DFT results

Task: estimate the DFT-r2SCAN result for MgSc3O (space group Pm-3m) (+3% shear, axes [110] and [001]).
Answer: mean NN distance 2.418 angstrom, minimum first-shell coordination distance d_min of Sc 2.240 angstrom and maximum distance from Sc to its first-shell neighbors 2.240 angstrom